Calculated properties

| compound | space group | system | theory | remark | κph (T = 300 K, n_def = 1 × 10¹⁷ cm⁻³) [W/(m K)] | lattice component of the thermal conductivity at room temperature with 1 × 10¹⁸ defects per cm³ [W/(m K)] | lattice thermal conductivity at room temperature for a defect concentration of 1 × 10¹⁹ cm⁻³ [W/(m K)] | κL at room temperature with 1 × 10²⁰ defects/cm³ [W/(m K)] | lattice thermal conductivity at room temperature for a defect concentration of 1 × 10²¹ cm⁻³ [W/(m K)] |
|---|---|---|---|---|---|---|---|---|---|
| rhombohedral ZnInGaO4 | R3m, rhombohedral | Na incorporated on the In sublattice, ordered host, defect charge -2, carrier scattering of phonons omitted, direction-averaged | HSE06 (partly with r²SCAN force constants) + T-matrix and Boltzmann transport | the same calculation in r2SCAN missed its lab check on dopants that give free carriers; the defect's scattering is probably a little low; the change in the bonds probably reaches beyond the atoms calculated; the real, disordered material conducts heat much less well | 25.4 | 25.3 | 24.9 | 21.6 | 12.3 |